orthorhombic TiInCuS4 (Imma, orthorhombic)
functional: r2SCAN meta-GGA
interband ε2 (3 eV): 6.5
interband ε2 (5 eV): 6.4

Y2CoPdGe4 (Amm2)
functional: r2SCAN meta-GGA
interband ε2 (0.5 eV): 35
interband ε2 (0.75 eV): 36
interband ε2 (1 eV): 29
interband ε2 (1.25 eV): 23
interband ε2 (1.5 eV): 16
interband ε2 (2 eV): 13